Computed values

- Ca1 F8 O2 V2 (space group C2/m): r2SCAN+rVV10 effective electron mass in the b direction 10 m₀, electron mass parallel to the a-axis 11 m₀
- Co5 Fe1 (space group Cmmm): r2SCAN mean Fe Bader volume 10.7 Å3, mean Co Bader volume 11.0 Å3